tetragonal Na₂SrTa₂Te₇ (No. 139) by PBE → E_form -0.43 eV per atom
tetragonal TaNb₂N₃ (No. 139) by PET-OMat-S (machine-learned potential) → E_form -0.94 eV per atom
rhombohedral Cs₂Tl₂Br₃F₃ (No. 160) by WC (remark: doubtful: it includes the strain energy of another functional's geometry) → E_form -1.81 eV per atom
monoclinic ZrGeO₄ (zirconium germanate) (No. 14) by LAK (remark: doubtful: it includes the strain energy of another functional's geometry) → E_form -2.76 eV per atom
trigonal Hf₃PtS₃Se₅ (No. 156) by LAK (remark: doubtful: it includes the strain energy of another functional's geometry) → E_form -1.33 eV per atom
Ni2GeSi (Cm) by rev-vdW-DF2 (remark: doubtful: it includes the strain energy of another functional's geometry) → E_form -0.38 eV per atom
tetragonal K₂CdHgCl₆ (No. 123) by PBEsol → E_form -1.29 eV per atom
orthorhombic Sr₂PdAu₃Ge₄ (No. 24) by PBEsol → E_form -0.58 eV per atom
ZrSiN2O (Cm) by MACE-MPA-0 (machine-learned potential) → E_form -1.72 eV per atom
Sc4PO4Cl (C2/m) by LDA → E_form -3.13 eV per atom
cubic Rb₂AuGaH₆ (No. 225) by PBEsol → E_form -0.07 eV per atom
monoclinic NbGaBi (No. 9) by PET-OMat-S (machine-learned potential) → E_form 0.01 eV per atom
trigonal Cr₂NCl (No. 156) by RPBE (remark: doubtful) → E_form -0.29 eV per atom
fluorite hafnium oxide by PBEsol → E_form -3.51 eV per atom [lab value: HfO2 (phase not stated): formation enthalpy = -1113.7 kJ/mol]
eta-AuSn4 (Ccce) by SevenNet-0 (machine-learned potential) → E_form -0.10 eV per atom [lab value: AuSn4 (η, Aea2): formation enthalpy = -38.7 kJ/mol (273 K)]
orthorhombic W₂TeO₉ (No. 74), Imma ordering, 67% unlike pairs by LDA (remark: doubtful: it includes the strain energy of another functional's geometry) → E_form -1.95 eV per atom
SnSiO4 (Pnc2) by SevenNet-0 (machine-learned potential) (remark: doubtful: it relaxed to a cell whose proportions differ from the given one's by over 8%) → E_form -2.03 eV per atom
NaLaTi2O6 (I-42m) by MACE-MPA-0 (machine-learned potential) → E_form -3.18 eV per atom
GdScFe4 (F-43m) by MACE-MPA-0 (machine-learned potential) (remark: not the ground state) → E_form -0.12 eV per atom
cubic MnCrTi₂ (No. 225) by MACE-MPA-0 (machine-learned potential) → E_form -0.12 eV per atom
orthorhombic Sr₂HfTiO₆ (No. 38) by PBEsol → E_form -3.39 eV per atom
tetragonal Ba₂ZrTiO₆ (No. 123), P4mm starting geometry by PBEsol → E_form -3.29 eV per atom
hexagonal TiNbVN₃ (No. 187), P6̄m2 ordering, 14% unlike pairs by PBE → E_form -1.21 eV per atom
tetragonal ScSi₂NbO₈ (No. 119) by PBE → E_form -2.83 eV per atom
orthorhombic PtSn₄ (No. 68) by PET-MAD-S 1.6 (machine-learned potential) → E_form -0.22 eV per atom
B2 cesium bromide by rSCAN → E_form -2.07 eV per atom [lab value: formation enthalpy = -2.12 eV/atom (298 K)]
monoclinic AlTaO₄ (aluminum tantalate) (No. 13) by LDA (remark: doubtful: it includes the strain energy of another functional's geometry) → E_form -3.30 eV per atom
tetragonal Cs₂BaPbI₆ (No. 123) by PBE+D3 → E_form -1.65 eV per atom
Pd2GeSi (P21) by PET-OMAD-S (machine-learned potential) (remark: doubtful: it relaxed to a cell whose proportions differ from the given one's by over 8%) → E_form -0.46 eV per atom
tetragonal Ba₂ZnH₆ (No. 139) by r2SCAN (remark: doubtful: it includes the strain energy of another functional's geometry) → E_form -0.47 eV per atom
trigonal Pt₃S₂Se₄ (No. 164) by RPBE (remark: doubtful: it includes the strain energy of another functional's geometry) → E_form -0.22 eV per atom
2H-SiGe by PBEsol → E_form 0.03 eV per atom